{"formula": "AlGa₄Y", "sg": "Pmma, no. 51", "xc": "PBEsol", "lattice parameter along the a axis [Å]": 6.017, "lattice constant b [Å]": 4.143, "lattice parameter c [Å]": 8.737}
{"formula": "Pb2SnSSe2", "sg": "Imm2", "case": "(100) surface, 8.4 Å film", "xc": "PBEsol", "EA [eV]": 3.63}
{"formula": "ordered K₀.₂₅Na₁.₇₅O", "sg": "P3m1, no. 156", "xc": "PBEsol", "remark": "doubtful", "lattice parameter c [Å]": 4.926}
{"formula": "LaZn3In", "sg": "C2/m", "case": "Ga substituting for Zn (4-fold site), 1 in 18", "xc": "HSE06", "D(E) averaged from about 0.4 eV below to about 0.4 eV above EF [states/eV per atom]": 0.354}
{"formula": "orthorhombic VGdO₃(100) surface", "case": "8.4-Å-thick slab", "xc": "PBEsol", "remark": "not the ground state", "surface energy [J/m^2]": 1.40}
{"formula": "VGaMn₃Se₈", "sg": "R3m, no. 160", "case": "neutral Se-site vacancy (next to 1 Ga and 3 Mn), vs. pure elements, 26 atoms/cell", "xc": "PBEsol", "remark": "doubtful", "defect formation enthalpy ΔHf [eV]": 1.93}
{"formula": "cubic perovskite strontium ferrate(IV)", "case": "La-for-Sr substitution, 1-in-7 replacement", "xc": "PBEsol", "D(E) averaged from about 0.4 eV below to about 0.4 eV above EF [states/eV per atom]": 0.270, "spin polarization near EF [%]": -39.71, "total spin moment per cell [μB]": 23.35, "maximum local spin moment [μB]": 2.666}
{"formula": "AuTa₄C₂P", "sg": "P6̄m2, no. 187", "xc": "r2SCAN", "D(E) averaged from about 0.4 eV below to about 0.4 eV above EF [states/eV per atom]": 0.350}
{"formula": "Ba2Sr2Cu", "sg": "P4/mmm", "xc": "r2SCAN", "E_form [eV/atom]": 0.02}
{"formula": "VCr8", "sg": "I4/mmm", "case": "(100) surface, 4.2 Å film", "xc": "r2SCAN", "remark": "doubtful: the cells may be in different spin or electronic states, so their differences needn't come from the stated change", "E_vac − EF [eV]": 3.75}
{"formula": "CrBaS₂(001) surface", "sg": "P4/nmm, no. 129", "case": "9.0-Å-thick slab", "xc": "TASK", "D(E) averaged from about 0.2 eV below to about 0.2 eV above EF [states/eV per atom]": 0.100, "spin polarization near EF [%]": 100, "maximum local spin moment [μB]": 3.836}
{"formula": "Ni8N", "sg": "Fm-3m", "case": "(111) surface, 12.3 Å film", "xc": "PBEsol", "magnetization M [μB/atom]": 0.29}
{"formula": "PdPt₂Se₆", "sg": "P3̄1m, no. 162", "case": "free-standing 2D crystal, 2L", "xc": "PBEsol", "ionization potential (IP) [eV]": 4.99}
{"formula": "Zr₅P₂S₄", "sg": "R3̄m, no. 166", "case": "neutral Zr-site vacancy (site 3 of 3), vs. pure elements, 33 atoms/cell", "xc": "MACE-MPA-0 (machine-learned potential)", "remark": "doubtful: it includes the strain energy of another functional's geometry", "defect formation enthalpy ΔHf [eV]": 4.66}
{"formula": "InPd", "sg": "C2/m, no. 12", "xc": "LDA", "D(E) averaged from about 0.4 eV below to about 0.4 eV above EF [states/eV per atom]": 0.373}
{"formula": "AgC₄N₃ (silver tricyanomethanide)", "sg": "Ima2, no. 46", "case": "free-standing 2D crystal, 2L", "xc": "r²SCAN+D4", "cleavage energy Ecl [J/m^2]": 0.29}
{"formula": "Cd₂Zn₂Mg₄TeSSe₆", "sg": "Cm, no. 8", "xc": "HSE06", "remark": "doubtful: it includes the strain energy of another functional's geometry", "formation energy referenced to the Cm phases of Mg₂ZnCdSSe₃ and Mg₂ZnCdTeSe₃ [meV atom⁻¹]": 2.822}
{"formula": "Ga₂AuPdSr", "sg": "Cmme, no. 67", "xc": "r2SCAN", "lattice parameter along the a axis [Å]": 6.270, "lattice constant b [Å]": 6.271, "lattice parameter c [Å]": 10.51}
{"formula": "Hg₄Cd₂Mg₂Te₃Se₅", "sg": "I4mm, no. 107", "xc": "mBEEF", "remark": "doubtful: it includes the strain energy of another functional's geometry", "formation energy referenced to the P4mm phases of MgCdHg₂Te₄ and MgCdHg₂Se₄ [meV atom⁻¹]": 49.14}
{"formula": "MnTe2S6", "sg": "C2/m", "case": "sheet, 2 layers", "xc": "r2SCAN", "magnetization M [μB/atom]": 0.33}
{"formula": "In₂Sc₂YN₅", "sg": "R3m, no. 160", "xc": "PET-MAD-S 1.6 (machine-learned potential)", "elastic stiffness coefficient c44 [GPa]": 106.0, "Poisson's ratio (Hill)": 0.229}
{"formula": "In₅Au₃Sb(010) surface", "sg": "Imm2, no. 44", "case": "13.9-Å-thick slab", "xc": "LDA", "E_vac − EF [eV]": 4.29}
{"formula": "Pd8AuIn2", "sg": "C2/m", "case": "(110) surface, 7.7 Å film", "xc": "r2SCAN", "D(E) averaged from about 0.2 eV below to about 0.2 eV above EF [states/eV per atom]": 0.518}
{"formula": "layered lithium niobite", "case": "Mg-for-Li substitution, 1-in-8 replacement", "xc": "rMS-RPBEl", "substitutional energy [eV]": 1.71}
{"formula": "ilmenite-type VCuO₃", "sg": "R3̄, no. 148", "case": "Ir-for-vanadium substitution, 1-in-8 replacement", "xc": "r2SCAN", "substitutional energy [eV]": 6.46}
{"formula": "In₄RbI₅(110) surface", "sg": "I4/m, no. 87", "case": "7.7-Å-thick slab", "xc": "PBEsol", "ionization potential (IP) [eV]": 5.11}
{"formula": "Ca₂SrO₃", "sg": "P3̄m1, no. 164", "xc": "PBEsol", "low-frequency dielectric constant": 16.9}
{"formula": "Nb₃Ti₃Zr", "case": "slab cut parallel to the (001) plane, about 15 Å thick, orientation given in the ordered crystal's axes, with scandium in place of the outermost zirconium", "xc": "HSE12s", "computed energy band gap [eV]": 0.00}
{"formula": "NiCo₅Fe₆(101̄0) surface", "sg": "P3̄m1, no. 164", "case": "3.4-Å-thick slab", "xc": "PBEsol+SOC", "remark": "doubtful", "D(E) averaged from about 0.2 eV below to about 0.2 eV above EF [states/eV per atom]": 0.955}
{"formula": "ZnPdLa₃", "sg": "C2/m, no. 12", "xc": "r2SCAN", "cell volume per atom [Å^3/atom]": 27.4}
{"formula": "Cd₄Mg₂Se₅Te", "sg": "P1, no. 1", "case": "As-for-Se substitution (site 5 of 5), 1-in-20 replacement", "xc": "LDA", "computed largest energy gap near the Fermi level [eV]": 0.709, "computed E_LUMO − E_HOMO [eV]": 0.000}
{"formula": "Rh₈Cr(100) surface", "sg": "I4/mmm, no. 139", "case": "8.0-Å-thick slab", "xc": "PBEsol", "E_vac − EF [eV]": 4.56}